Computed values

Cs1 P2 S2 Se5 Y1 (space group C2) / r²SCAN+rVV10 / average Bader charge of Cs: 0.84 e / average Bader charge of Y: 1.98 e / average Bader charge of P: 0.85 e / average Bader charge of Se: -0.54 e / average Bader charge of S: -0.92 e
ScZrPd$_4$Ga$_2$ (space group P-6m2, #187) / r2SCAN / plasma frequency: 4.44 eV / v$_F$,rms: 4.49 ×10⁵ m/s / resistivity–mean free path product (ρλ): 12.3 ×10⁻¹⁶ Ω m² / lowest Drude plasma frequency: 3.23 eV / Drude plasma energy (maximum over directions): 4.94 eV / ρλ product along the best axis: 10.3 ×10⁻¹⁶ Ω m²
RbFeRu2O8 (space group C2/m) / HSE06 / size of the largest magnetic moment inside any iron atomic sphere: 3.92 μ_B / size of the largest magnetic moment inside any ruthenium atomic sphere: 0.73 μ_B / size of the largest magnetic moment inside any oxygen atomic sphere: 0.19 μ_B
RhIrO$_4$ (space group I4$_1$md, #109) / r2SCAN / average Bader charge of Rh: 1.63 e / average Bader charge of Ir: 1.96 e / average Bader charge of O: -0.90 e